compound, symmetry, method, volume [Å³ per atom]
CsKAg2Te2, P-3m1, r²SCAN, 35